DFT results

crystal; system; method; remark; nuclear quadrupole coupling constant C_Q of ¹⁷O [MHz]
low-density amorphous InGaZnO4 (4.75 g/cm³); "O atom (bonded to 2 In and 1 Zn; 2.99 Å from the defect) at an O vacancy holding one H (charge -1; as H on metal; the missing O was bonded to 2 In and 1 Ga; nearest metals Ga at 1.8 Å, In at 2.2 Å, Zn at 2.7 Å, Ga at 3.0 Å and In at 3.2 Å)"; LAK on r2SCAN geometries; "such values missed their lab check; a learned potential made the glass; it may ionize in a larger cell; metals trap two of the electrons, and in HSE06 such forms are almost never as stable as charge +1"; 5.09